First-principles data

Calculations on L21 Co2MnSb with LDA yield a mean Fermi speed of 2.521 10⁵ m/s, a Hill-averaged shear modulus G_H of 42.73 GPa, an aggregate Young's modulus Y (VRH) of 119.6 GPa, an elastic stiffness c11 of 208.4 GPa, an elastic stiffness c12 of 193.8 GPa and an elastic stiffness c44 of 110.0 GPa. Calculations on B20 CoSi (at 8 GPa) with r²SCAN yield an a of 4.339 Å, a D_calc of 7.074 g/cc, an average nearest-neighbor distance of 2.274 Å, a minimum first-shell coordination distance d_min of Co of 2.274 Å, a longest Co–X distance (X = first-shell neighbor) of 2.671 Å and a relative volume variation of -2.966 %. In experiments on CoSi (FeSi type (B20), P213) at ambient pressure, a = 4.447 Å (X-ray diffraction). In experiments on CoSi (FeSi type, P213) at ambient pressure, the density is 6.506 g/cm³. With MACE-MPA-0 (machine-learned potential), we obtain for Au2Cu2InAg (#107) an elastic stiffness c11 of 106.3 GPa, an elastic stiffness c12 of 77.28 GPa, an elastic stiffness c13 of 71.88 GPa, an elastic stiffness c33 of 109.0 GPa and an elastic stiffness c44 of -6.97 GPa. With PBE+U, we obtain for MoMn2BiO8 (#12) a cell volume per atom of 12.9 Å³/atom. Calculations on Pb6SnSe7 (#139) (-2% uniaxial strain along [001]) with MACE-MPA-0 (machine-learned potential) yield a strain energy of 3.817 meV/atom and a stress along the uniaxial loading direction (positive for tension) of -2.129 GPa. Calculations on Pt3PdGeSi3 (#6) (+0.8% biaxial strain in the (001) plane) with GGA-PBE yield a cell volume per atom of 15.8 Å³/atom. With HSE06@PBE, we obtain for CsKSnCl6 (#216) (-0.8% uniaxial strain along [001]) a theoretical electronic band gap of 3.83 eV. Calculations on Pb2ZrTiO6 (#25) (+3.6% biaxial strain in the (001) plane, other dimensions held) with rVV10 yield a theoretical electronic band gap of 2.27 eV.